First-principles data

Crystal & Space group & Functional & Result \\
\hline
lithium scandium uranium selenide (LiScUSe₄) & Imma & r²SCAN+rVV10 & distance to the next valence band of its spin 0.13 eV \\
cesium titanium tin bromide (CsTiSnBr₆) & C2 & r²SCAN+U+rVV10 & energy above hull 66 meV/atom; density 3.81 g/cm³; formation energy with spin-orbit coupling -1.340 eV/atom \\